Simulation summary

[hybrid DFT (HSE06)] T′-phase CuLa2O4, niobium replacing lanthanum, 1 of 10 replaced: substitution energy = 0.04 eV
[HISS] MgZnO2 [P-4m2], (100) surface, 4.9 Å film: calculated band gap = 4.36 eV; vs measured: Mg0.5Zn0.5O (alloy): band gap 4.5 eV (film)
[rev-vdW-DF2] trigonal Ni3PdGeSi [P3m1, no. 156], zinc replacing palladium, 1 of 6 replaced: density of states within about 0.4 eV of the Fermi level = 0.486 states/eV per atom
[DFT (r2SCAN)] monoclinic PbHfSr2O6(010) [P2_1/c, no. 14], 11.8 Å thick layer: calculated band gap = 2.17 eV
[DFT (PBEsol)] rhombohedral Al4CoRhIr2 [R-3m, no. 166]: lattice constant a = 4.172 Å, lattice constant c = 20.46 Å
[DFT-LDA] RhPt2Zn, (100) film, about 8 Å thick ({110} on the underlying tetragonal axes): work function = 5.45 eV
[hybrid DFT (HSE06)] BaMgS2O8 [R-3], V substituting for S, 16.7% V: calculated widest gap near the Fermi level = 3.525 eV, calculated gap between filled and empty levels = 2.072 eV, net spin moment of the cell = 1 μB, largest spin moment on one atom = 0.739 μB
[GW (G0W0 from PBEsol)] orthorhombic Ag2GeS2Se [Cmc2_1, no. 36]: calculated smallest direct gap = 1.189 eV